formula; space group; case; functional; substitution energy E_sub [eV]
Hf₂Sn; I4/mcm, #140; germanium atom occupying a tin lattice site (Ge_Sn), sublattice concentration 1/8; PET-OMat-S (machine-learned potential); -0.95
Sc3GaCN; P-3m1; Zn substituting for Ga, 1 in 6; DFT-PBEsol; 0.72